Computed values

- underdense amorphous InGaZnO₄ of density 5.24 g/cm³, O atom (bonded to 2 In, 1 Ga and 1 Zn; 2.70 Å from the defect) at interstitial H (charge -1; as a hydroxyl; nearest metals Ga at 2.4 Å, Zn at 2.5 Å, Zn at 2.5 Å, In at 2.6 Å and In at 3.1 Å): LAK on r²SCAN geometries (remark: such values missed their lab check; a learned potential made the glass; metals trap two of the electrons, and in HSE06 such forms are almost never as stable as charge +1; includes a lasting rearrangement of the glass) electric quadrupole coupling constant C_Q of the O-17 nucleus -3.13 MHz